First-principles data

crystal  space group  case  method  remark  result
Pd2AgSn4  #12  -  BLYP  -  electronic density of states near the Fermi level (within about 0.4 eV) 0.381 states/eV per atom
Hf2Ta5C7  #166  tungsten atom occupying a tantalum lattice site (site 1 of 3), doped with 20% tungsten  r2SCAN+rVV10  -  electronic density of states near the Fermi level (within about 0.4 eV) 0.273 states/eV per atom
Sc10As3Se3  #189  neutral arsenic-on-scandium antisite (5-fold site), supercell of 32 atoms  PBEsol  -  electronic density of states near the Fermi level (within about 0.4 eV) 0.743 states/eV per atom
Ba2Sr3Ga5Sn  #187  antimony atom occupying a tin lattice site, 1 out of 4  OFR2  doubtful  electronic density of states near the Fermi level (within about 0.4 eV) 0.302 states/eV per atom
SrMgAu2Ge2  #12  indium atom occupying a gold lattice site, 1 out of 8  HSE03  -  electronic density of states near the Fermi level (within about 0.4 eV) 0.351 states/eV per atom
Hf4Ru7Si6  #229  neutral ruthenium vacancy (6-fold site), supercell of 34 atoms  LAK  -  electronic density of states near the Fermi level (within about 0.4 eV) 0.606 states/eV per atom
CrRh2Sn  I4/mmm  neutral Rh-on-Sn antisite, 32-atom cell  r²SCAN  doubtful: the average over energy may be far from the value at the Fermi level itself, and can even change the other way  electronic density of states near the Fermi level (within about 0.4 eV) 0.649 states/eV per atom
Ti3Ir2Ga3  #189  neutral gallium-on-titanium antisite, supercell of 24 atoms  TASK  -  electronic density of states near the Fermi level (within about 0.4 eV) 0.386 states/eV per atom
FeCoNiB3  #8  neutral boron vacancy (site 4 of 6), supercell of 36 atoms  PBEsol  -  electronic density of states near the Fermi level (within about 0.4 eV) 0.492 states/eV per atom; spin polarisation of the electronic states near the Fermi level -7.51 %; largest atomic spin magnetic moment 0.694 μ_B
Ag5SnSe6  #12  neutral silver vacancy (site 1 of 3), supercell of 36 atoms  r2SCAN+rVV10  -  electronic density of states near the Fermi level (within about 0.4 eV) 0.428 states/eV per atom
L10 VRh  -  -  r²SCAN  -  electronic density of states near the Fermi level (within about 0.4 eV) 1.049 states/eV per atom
rock-salt GaTe  -  boron atom occupying a tellurium lattice site, doped with 6.25% boron  HSE06  -  electronic density of states near the Fermi level (within about 0.4 eV) 0.312 states/eV per atom
Lu3NiGa2InGe2  #38  -  BEEF-vdW  -  electronic density of states near the Fermi level (within about 0.4 eV) 0.421 states/eV per atom
Pd14ZnAs  Amm2  neutral Pd vacancy (site 5 of 7), 32-atom cell  PBEsol  -  electronic density of states near the Fermi level (within about 0.4 eV) 1.143 states/eV per atom
RhCo2Ni3Al6  Amm2  Pd substituting for Co (site 2 of 2), 1 in 4  PBEsol  -  electronic density of states near the Fermi level (within about 0.4 eV) 0.503 states/eV per atom; spin polarisation of the electronic states near the Fermi level 1.32 %; largest atomic spin magnetic moment 0.323 μ_B
IrGe4  P3121  Au substituting for Ge (site 1 of 3), 1 in 24  HSE06  -  electronic density of states near the Fermi level (within about 0.4 eV) 0.204 states/eV per atom
Ca2CuO3  #71  hafnium atom occupying a calcium lattice site, 1 out of 10  HSE06  -  electronic density of states near the Fermi level (within about 0.4 eV) 0.138 states/eV per atom
Sc4CuTe  #11  phosphorus atom occupying a tellurium lattice site, doped with 12.5% phosphorus  PBEsol  -  electronic density of states near the Fermi level (within about 0.4 eV) 1.108 states/eV per atom
TaW5Mo  #42  -  PBEsol  -  electronic density of states near the Fermi level (within about 0.4 eV) 0.454 states/eV per atom
In4SnSe8  #160  -  PBEsol  -  electronic density of states near the Fermi level (within about 0.4 eV) 0.413 states/eV per atom
Mg3Sc3Rh2  #189  hafnium atom occupying a scandium lattice site, 1 out of 9  AM05  -  electronic density of states near the Fermi level (within about 0.4 eV) 0.735 states/eV per atom
Ba2AuIn3Al4  #115  silicon atom occupying an indium lattice site (4-fold site), doped with 16.7% silicon  HSE06  doubtful  electronic density of states near the Fermi level (within about 0.4 eV) 0.278 states/eV per atom
Ba8Bi5Se  #82  neutral bismuth vacancy (site 1 of 2), supercell of 28 atoms  r²SCAN  -  electronic density of states near the Fermi level (within about 0.4 eV) 0.107 states/eV per atom
Cu4Zn3  #148  -  PBEsol  -  electronic density of states near the Fermi level (within about 0.4 eV) 0.276 states/eV per atom